- germanium-I, oxygen-vacancy pair (O_i–V_Ge), at the measured lattice, charge -1, spin 1/2, about Cs symmetry, nucleus: Ge with 4 Ge at 2.45 to 2.48 Å, 6.5 Å from the atom with the most spin: HSE (remark: probably depends on the cell's size; sensitive to the k-mesh; the isotropic part lacks core polarization) ⁷³Ge principal hyperfine coupling constant of smallest magnitude -12.5 MHz, ⁷³Ge A-tensor principal component (second largest in magnitude) -12.9 MHz, largest-magnitude principal value of the ⁷³Ge hyperfine tensor -14.6 MHz
- zinc-blende SiGe, fluorine interstitial (F_i), an ordered alloy, charge 0, spin 1/2, about Cs symmetry, nucleus: Ge with 4 Si at 2.38 to 2.41 Å, 3.26 Å from the atom with the most spin: HSE (remark: this charge is never the stable one; the isotropic part lacks core polarization) ⁷³Ge principal hyperfine coupling constant of smallest magnitude -16.4 MHz, ⁷³Ge A-tensor principal component (second largest in magnitude) -17.3 MHz, largest-magnitude principal value of the ⁷³Ge hyperfine tensor -17.4 MHz
- alpha-quartz SiO2 (P3221), Ge on Si's site, charge -1, spin 1/2, about C1 symmetry, nucleus: Ge with 4 O at 1.80 to 1.92 Å, part of the defect and with the most spin: HSE (remark: a lower, rearranged state exists; the isotropic part lacks core polarization) ⁷³Ge principal hyperfine coupling constant of smallest magnitude -752 MHz, ⁷³Ge A-tensor principal component (second largest in magnitude) -756 MHz, largest-magnitude principal value of the ⁷³Ge hyperfine tensor -790 MHz
- α-quartz germania, substitutional nitrogen impurity at the oxygen site (N_O), charge +1, spin 1, about C1 symmetry, nucleus: Ge with 3 O at 1.71 to 1.72 Å and 1 N at 1.95 Å, 1.95 Å from the atom with the most spin: HSE (remark: a lower, rearranged state exists; the isotropic part lacks core polarization) ⁷³Ge principal hyperfine coupling constant of smallest magnitude 7.65 MHz, ⁷³Ge A-tensor principal component (second largest in magnitude) 7.73 MHz, largest-magnitude principal value of the ⁷³Ge hyperfine tensor 8.39 MHz